| Formula | Case | Theory | Remark | Bader charge of the attacked Ge [e] | Bader charge of the leaving Se [e] | Bader charge of the molecule's Br [e] | Bader charge of the transferred H [e] |
|---|---|---|---|---|---|---|---|
| amorphous-phase GeSe₂ | reaction Ge-Se + HBr → Ge-Br + H-Se of one molecule with one Ge-Se bond, transition state of the reaction at one 2.39 Å bond chosen for a low-energy saddle point, where the Ge under attack has 4 Se neighbours and the leaving Se has 2 Ge, its other bond lying at 103° to this one | r²SCAN+rVV10 | a learned potential made the glass; the highest of 3 saddles; a higher saddle may lie on the way | 0.97 | -0.21 | -0.55 | 0.10 |